| compound | space group | theory | remark | r2SCAN CH₄* dissociation barrier [eV] | Ea(CH₄(g) dissociative adsorption, r2SCAN) [eV] | ETS for CH₄ dissociation in r2SCAN [eV] |
|---|---|---|---|---|---|---|
| TiNi₆Pt₄ZnAl₈(1110) | P4/mmm | r²SCAN | on (1 1 10), C next to Ti, H to Pt and Ti | 0.74 | 0.45 | 0.45 |